DFT results

Calculations on a neutral Li interstitial (Li_i) in LaYNb2O8 (space group C2, #5) (24-atom cell) with RPBE yield a net spin magnetic moment per cell of 0.960 Bohr magnetons and a maximum atom-resolved spin moment of 0.288 Bohr magnetons. Calculations on a neutral Si vacancy (next to 1 Ge and 3 Sn) in Si2GeSn (space group P3m1) (36-atom cell) with hybrid DFT (HSE06) (remark: doubtful) yield a net spin magnetic moment per cell of 0.000 Bohr magnetons. Calculations on a neutral Al vacancy (5-fold site) in Al2O3 (space group R3m) (35-atom cell) with DFT (r2SCAN) yield a net spin magnetic moment per cell of 3 Bohr magnetons and a maximum atom-resolved spin moment of 0.513 Bohr magnetons. Calculations on a N atom occupying an O lattice site (N_O) (next to 4 Mg and 2 Zn) in ordered Mg0.5Zn0.5O (space group P4/mmm, #123) (1 in 16) with DFT-LDA (remark: doubtful: the k-mesh, or the interpolation on it, may be too coarse) yield a net spin magnetic moment per cell of 0.375 Bohr magnetons and a maximum atom-resolved spin moment of 0.119 Bohr magnetons. With DFT (r2SCAN), we obtain for a Fe atom occupying a Si lattice site (Fe_Si) in ordered Si0.5Ge0.5 (space group P-6m2, #187) (1 in 18) a net spin magnetic moment per cell of 4 Bohr magnetons and a maximum atom-resolved spin moment of 3.113 Bohr magnetons. Calculations on Y substituting for Ba in tetragonal BaO2 (space group I4/mmm) (1 in 8) with DFT (PBEsol) yield a net spin magnetic moment per cell of 0.999 Bohr magnetons and a maximum atom-resolved spin moment of 0.433 Bohr magnetons. With optB88-vdW, we obtain for a neutral vacant In site (Va_In) (site 1 of 3) in ordered In1.5Al0.5O3 (space group R3, #146) (40-atom cell) a net spin magnetic moment per cell of 3 Bohr magnetons and a maximum atom-resolved spin moment of 0.420 Bohr magnetons. With DFT (PBEsol), we obtain for a neutral vacant Al site (Va_Al) (next to 1 As and 3 Sb) in ordered AlAs0.5Sb0.5 (space group R3m, #160) (28-atom cell) (remark: doubtful) a net spin magnetic moment per cell of 0.111 Bohr magnetons and a maximum atom-resolved spin moment of 0.008 Bohr magnetons. Calculations on a F atom occupying an O lattice site (F_O) in nitratine (NaNO3) (16.7% F) with DFT (PBEsol) yield a net spin magnetic moment per cell of 1 Bohr magnetons and a maximum atom-resolved spin moment of 0.190 Bohr magnetons. Calculations on an As atom occupying a S lattice site (As_S) (site 1 of 4) in InGaSSe (space group P3m1, #156) (8.33% As) with DFT (PBE) (remark: doubtful) yield a net spin magnetic moment per cell of 0.118 Bohr magnetons and a maximum atom-resolved spin moment of 0.020 Bohr magnetons. With PBE+D3, we obtain for a N atom occupying an O lattice site (N_O) in La2O3 (space group P6/mmm, #191) (under +2% of biaxial strain in the (0001) plane, 1 in 18) a net spin magnetic moment per cell of 1 Bohr magnetons and a maximum atom-resolved spin moment of 0.877 Bohr magnetons. Calculations on a neutral vacant In site (Va_In) in ordered In0.25Al0.75N (space group P3m1, #156) (32-atom cell) with DFT (PBE) (remark: doubtful: the moment doesn't fit the electron count, so bands are partly filled on this k-mesh) yield a net spin magnetic moment per cell of 2.273 Bohr magnetons and a maximum atom-resolved spin moment of 0.399 Bohr magnetons. Calculations on a neutral vacant Sb site (Va_Sb) in schafarzikite-type NiSb2O4 (28-atom cell) with PBE+U (remark: not the ground state; doubtful: the moment doesn't fit the electron count, so bands are partly filled on this k-mesh) yield a net spin magnetic moment per cell of 5.115 Bohr magnetons and a maximum atom-resolved spin moment of 1.526 Bohr magnetons. With DFT (PBEsol), we obtain for a C atom occupying a N lattice site (C_N) in wurtzite AlN (space group P63mc, #186) (1 in 18) a net spin magnetic moment per cell of 1 Bohr magnetons and a maximum atom-resolved spin moment of 0.329 Bohr magnetons. Calculations on a H atom occupying an O lattice site (H_O) (site 3 of 4) in KRbAl2Ge2O8 (space group P3, #143) (12.5% H) with DFT (PBE) yield a net spin magnetic moment per cell of 1 Bohr magnetons and a maximum atom-resolved spin moment of 0.098 Bohr magnetons. Calculations on a neutral Cu vacancy in KCu3O2 (space group R-3m) (24-atom cell) with DFT (PBEsol) (remark: doubtful: the moment doesn't fit the electron count, so bands are partly filled on this k-mesh) yield a net spin magnetic moment per cell of 0.755 Bohr magnetons and a maximum atom-resolved spin moment of 0.078 Bohr magnetons. With DFT (PBEsol), we obtain for an O atom occupying a H lattice site (O_H) in LaH2F (space group P6/mmm, #191) (6.25% O) (remark: doubtful: the moment doesn't fit the electron count, so bands are partly filled on this k-mesh) a net spin magnetic moment per cell of 0.556 Bohr magnetons and a maximum atom-resolved spin moment of 0.069 Bohr magnetons. Calculations on Fe substituting for Ti in Ba2TiSnO6 (space group Pmm2) (1 in 4) with DFT (PBE) yield a net spin magnetic moment per cell of 4 Bohr magnetons and a maximum atom-resolved spin moment of 2.752 Bohr magnetons. With PBE+D3(BJ), we obtain for a P atom occupying an O lattice site (P_O) in anatase-type SnO2 (space group I41/amd, #141) (1 in 20) a net spin magnetic moment per cell of 1 Bohr magnetons and a maximum atom-resolved spin moment of 0.385 Bohr magnetons. With PBE+D4, we obtain for a Zn atom occupying an In lattice site (Zn_In) (site 1 of 3) in In3GaSe2S2 (space group P3m1, #156) (under -3% of biaxial strain in the (0001) plane, 1 in 12) (remark: doubtful) a net spin magnetic moment per cell of 0.201 Bohr magnetons and a maximum atom-resolved spin moment of 0.019 Bohr magnetons. Calculations on a Cu atom occupying a Cd lattice site (Cu_Cd) in CdSnO3 (space group Pnma, #62) (1 in 8) with vdW-DF2 yield a net spin magnetic moment per cell of 1 Bohr magnetons and a maximum atom-resolved spin moment of 0.557 Bohr magnetons. Calculations on a neutral vacant Si site (Va_Si) in sillimanite (Al2SiO5) (space group Pnma, #62) (32-atom cell) with DFT (PBE) yield a net spin magnetic moment per cell of 4 Bohr magnetons and a maximum atom-resolved spin moment of 0.884 Bohr magnetons. With DFT (PBE), we obtain for a neutral Sr vacancy in cubic SrTiO3 (space group Pm-3m) (40-atom cell) a net spin magnetic moment per cell of 0.029 Bohr magnetons and a maximum atom-resolved spin moment of 0.001 Bohr magnetons. Calculations on an Al atom occupying a Ge lattice site (Al_Ge) (site 2 of 3) in ordered Ge1.5Si1.5N4 (space group Pm, #6) (1 in 6) with PBE+D3 (remark: doubtful) yield a net spin magnetic moment per cell of 0.081 Bohr magnetons and a maximum atom-resolved spin moment of 0.148 Bohr magnetons.